DFT results

CdInSbSe (space group R3m), (11$\bar{2}$0) face, 9.0 Å thick layer by HSE06 hybrid DFT -> mean distance to the nearest neighbour 2.675 Å, distance between the film's outermost nuclei 7.738 Å, shortest distance between two atoms 2.598 Å
hollandite-type MnO$_2$, (110) face, 13.7 Å thick layer by HISS (remark: not the ground state) -> magnetic moment 1.00 μB per atom
W3MoO8 (space group Cm), neutral O vacancy (site 4 of 8), 36-atom cell, from the pure elements by r2SCAN meta-GGA -> formation energy 4.92 eV
La3TiAl2O9 (space group Cmmm), neutral La vacancy (site 2 of 2), 30-atom cell, from the pure elements by r²SCAN+D3(BJ)-ATM (remark: doubtful: it includes the strain energy of another functional's geometry) -> formation energy 6.35 eV
Y$_7$LuAsP$_3$Te$_4$ (space group C2/m), long dopant–dopant distance by OFR2 -> density of states within about 0.4 eV of the Fermi level 0.361 states/eV per atom
Ir$_2$NiCu$_2$Al$_5$ (space group Amm2), (010) face, 4.2 Å thick layer by r²SCAN+rVV10 -> work function 4.92 eV
Ga5P2As2Sb (space group C2), Ge substituting for As, 1 in 6 by BEEF-vdW -> theoretical widest gap near the Fermi level 0.781 eV, theoretical gap between filled and empty levels 0.000 eV
Ni (space group R-3m) by PBEsol+DMFT -> theoretical band gap 0.00 eV; vs experiment: Ni (Fm-3m): band gap 0 eV (a metal, no gap)